Computed values

| Formula | Symmetry | Case | measured | Functional | Result |
|---|---|---|---|---|---|
| Sr2Au6Cd5O2 | #139 | no spin | - | r²SCAN+rVV10 | density 11.80 g/cm³; cohesive energy 3.48 eV/atom; states at Fermi level 0.227 per eV per atom |
| Sn3BrF5 | #14 | - | - | r²SCAN | density 5.01 g/cm³; energy above competing phases 7 meV/atom; cohesive energy 3.87 eV/atom |
| ice XI (water) | - | - | density 0.92 g/cm³ (ice XI (orthorhombic)) | rev-vdW-DF2 | density 1.00 g/cm³; energy above competing phases -330 meV/atom |
| KBaPS4 | Pnma | - | - | r²SCAN+rVV10 | density 2.91 g/cm³; energy above competing phases -5 meV/atom; cohesive energy 4.12 eV/atom |
| lithium thioantimonite | #161 | - | - | r²SCAN+rVV10 | density 2.90 g/cm³; energy above competing phases 17 meV/atom; cohesive energy 3.50 eV/atom |
| Y2MgSn2 | #127 | - | - | PBE | density 5.49 g/cm³; energy above competing phases 15 meV/atom; cohesive energy 3.90 eV/atom; states at Fermi level 0.37 per eV per atom |
| LuSeF | #62 | - | - | r²SCAN | density 8.46 g/cm³; energy above competing phases 49 meV/atom; cohesive energy 5.65 eV/atom |
| YSe2S | #63 | - | - | r²SCAN+rVV10 | density 5.29 g/cm³; cohesive energy 4.69 eV/atom; states at Fermi level 0.145 per eV per atom |
| Hf3N | #194 | - | - | r²SCAN | density 13.25 g/cm³; energy above competing phases 80 meV/atom; cohesive energy 6.94 eV/atom; states at Fermi level 0.81 per eV per atom |
| ScMgPtGa | #216 | - | - | PBE | density 8.21 g/cm³; energy above competing phases 123 meV/atom; cohesive energy 4.15 eV/atom; states at Fermi level 0.06 per eV per atom |
| NaHoTi2O6 | #57 | - | - | r²SCAN | density 5.72 g/cm³; energy above competing phases -25 meV/atom |
| Li3Pt4Al | #187 | - | - | r²SCAN | density 12.52 g/cm³; cohesive energy 4.55 eV/atom; states at Fermi level 0.40 per eV per atom |
| Ti2SiSb | #194 | - | - | r²SCAN | density 5.41 g/cm³; cohesive energy 4.70 eV/atom; states at Fermi level 0.785 per eV per atom |
| KCd2SbSe4 | #5 | - | - | r²SCAN+rVV10 | density 5.24 g/cm³; cohesive energy 2.81 eV/atom |
| Hf2Ta5Pd | P4/mmm | - | - | r²SCAN | density 15.42 g/cm³; energy above competing phases 26 meV/atom; cohesive energy 7.25 eV/atom; states at Fermi level 1.03 per eV per atom |
| Rb3OCl | #167 | - | - | r²SCAN | density 3.26 g/cm³; energy above competing phases 33 meV/atom; cohesive energy 2.78 eV/atom |